Calculated properties

1. Hf<sub>2</sub>IrPd [Cmcm]: DFT-PBEsol Debye temperature Θ<sub>D</sub> from the average sound velocity 222.6 K
2. Cd<sub>5</sub>S<sub>4</sub>Se [I-4]: DFT-PBEsol Debye temperature Θ<sub>D</sub> from the average sound velocity 210.8 K
3. AlGaSe<sub>4</sub>Te [I-4]: hybrid DFT (HSE06) Debye temperature Θ<sub>D</sub> from the average sound velocity 217.3 K
4. B<sub>8</sub>V<sub>3</sub>W [P6/mmm]: MACE-MPA-0 (machine-learned potential) Debye temperature Θ<sub>D</sub> from the average sound velocity 933.8 K
5. AgAuLa<sub>2</sub>Si<sub>2</sub> [C2/m]: DFT (r2SCAN) Debye temperature Θ<sub>D</sub> from the average sound velocity 281.6 K
6. PbCd3Se4 [Cm]: PET-MAD-S 1.6 (machine-learned potential) Debye temperature Θ<sub>D</sub> from the average sound velocity 144.8 K
7. ZrFeOs2B2 [Cmmm]: MACE-MPA-0 (machine-learned potential) Debye temperature Θ<sub>D</sub> from the average sound velocity 439.1 K
8. GaSn<sub>2</sub>Y<sub>2</sub> [C2/m]: DFT (r2SCAN) Debye temperature Θ<sub>D</sub> from the average sound velocity 257.0 K
9. C<sub>2</sub>InV<sub>5</sub> [Immm]: DFT-PBEsol Debye temperature Θ<sub>D</sub> from the average sound velocity 568.1 K
10. WCoRh7 [Fmm2]: MACE-MPA-0 (machine-learned potential) Debye temperature Θ<sub>D</sub> from the average sound velocity 462.1 K
11. Ba<sub>4</sub>CaO<sub>6</sub>Sr [C2/m]: DFT (LDA) Debye temperature Θ<sub>D</sub> from the average sound velocity 365.7 K
12. AuCuPt<sub>2</sub> [R-3m]: DFT-PBEsol Debye temperature Θ<sub>D</sub> from the average sound velocity 257.6 K